Crystal; Case; Theory; Remark; Initial-state Ga 1s core-level shift (CLS) from the mean Ga binding energy in the defect-free film [eV]; Initial-state gallium 1s core-electron binding energy minus that of the same atom without the defect [eV]
amorphous Ga-Zn oxide (Ga:Zn = 1:1); "Ga atom (bonded to 4 O; 3.65 Å from the defect) at an O vacancy (charge 0; the missing O was bonded to 2 Ga and 1 Zn; nearest metals Ga at 1.5 Å, Ga at 1.6 Å, Zn at 2.3 Å, Zn at 3.3 Å and Ga at 3.6 Å)"; DFT-r2SCAN; "not checked against measurements; a learned potential made the glass; with the core hole its sign may differ"; 0.26; 0.05
amorphous Ga₂O₃; "Ga atom (bonded to 4 O; 2.44 Å from the defect) at interstitial H (charge +1; as a hydroxyl; nearest metals Ga at 2.4 Å, Ga at 2.5 Å, Ga at 2.8 Å, Ga at 3.0 Å and Ga at 3.1 Å)"; DFT-r2SCAN; "not checked against measurements; a learned potential made the glass; includes a lasting rearrangement of the glass; without the cell's charged background, about 0.2 eV higher per unit of positive charge; with the core hole its sign may differ"; 0.34; -0.10
a-InGaZnO (In:Ga:Zn = 3:1:1); "Ga atom (neighbours O at 1.82, 1.88 and 1.92 Å; H at 1.62 Å; nearest metal Ga at 3.09 Å; 1.62 Å from the defect) at an O vacancy holding two H (charge +2; as one H on metal and a hydroxyl; the missing O was bonded to 2 In and 1 Ga; nearest metals Ga at 1.7 Å, In at 2.3 Å, In at 2.9 Å, In at 3.3 Å and Zn at 3.4 Å)"; DFT-r2SCAN; "not checked against measurements; a learned potential made the glass; includes a lasting rearrangement of the glass; without the cell's charged background, about 0.2 eV higher per unit of positive charge; with the core hole its sign may differ"; 0.86; 0.68